DFT results

Task: estimate the PBEsol+D3(BJ) result for BSe (P-3m1, trigonal).
Answer: lowest ω<sub>opt</sub>(Γ) (< 0 if imaginary) 127.2 cm-1

Task: estimate the PET-OMat-S (machine-learned potential) result for CoPS (Pmn2<sub>1</sub>, orthorhombic) (-1% uniaxial strain parallel to [100]).
Answer: lowest ω<sub>opt</sub>(Γ) (< 0 if imaginary) 192.4 cm-1

Task: estimate the SevenNet-0 (machine-learned potential) result for IrFe<sub>3</sub> (Pm-3n, cubic).
Answer: lowest ω<sub>opt</sub>(Γ) (< 0 if imaginary) 77.74 cm-1

Task: estimate the MACE-MPA-0 (machine-learned potential) result for CGe<sub>2</sub>Si<sub>5</sub> (P3m1, trigonal) (strained +2.25% in shear between [11-20] and [1-100]).
Answer: lowest ω<sub>opt</sub>(Γ) (< 0 if imaginary) 73.26 cm-1

Q: What does PBEsol give for Al<sub>5</sub>As<sub>4</sub>Sb (Imm2, orthorhombic)?
A: The lowest ω<sub>opt</sub>(Γ) (< 0 if imaginary) is 60.33 cm-1.

Task: estimate the N12 result for RuMo<sub>2</sub>Ti (F-43m, cubic) (P = 9 GPa).
Answer: lowest ω<sub>opt</sub>(Γ) (< 0 if imaginary) 185.9 cm-1

Task: estimate the r2SCAN result for Sc<sub>2</sub>SiO<sub>5</sub> (Cmc2<sub>1</sub>, orthorhombic).
Answer: lowest ω<sub>opt</sub>(Γ) (< 0 if imaginary) 134.0 cm-1, mean high-frequency relative permittivity 3.679 and long-wavelength refractive index n<sub>∞</sub> averaged over polarisation directions 1.918
Experimentally, Sc2SiO5 (monoclinic C2/c) has a refractive index of 1.82 (single crystal, least principal value).

Task: estimate the r2SCAN result for HfCd<sub>2</sub>O<sub>4</sub> (C2/m, monoclinic).
Answer: lowest ω<sub>opt</sub>(Γ) (< 0 if imaginary) 55.88 cm-1